Calculated properties

crystal	symmetry	system	functional	result
rhombohedral F6 Ga1 Tl1	R-3	-	HSE06	mean atomic volume 14 Å^3/atom
orthorhombic Au5 Fe2 Si1	Pbam	in the unit cell of Fe<sub>2</sub>Rh<sub>5</sub>Si	PBEsol+DMFT	long-time d-shell moment in the paramagnet (maximum over sites) 2.362 μB; max. d-shell μ<sub>inst</sub> 2.568 μB
trigonal Al2 B1 In3 P6	P3m1	pressurized to 6 GPa	GGA-PBEsol	mean atomic volume 20 Å^3/atom
Ni3Ag2Al	C2/m	-	PBEsol+DMFT	long-time d-shell moment in the paramagnet (maximum over sites) 0.137 μB; max. d-shell μ<sub>inst</sub> 0.981 μB; mass enhancement factor 1.530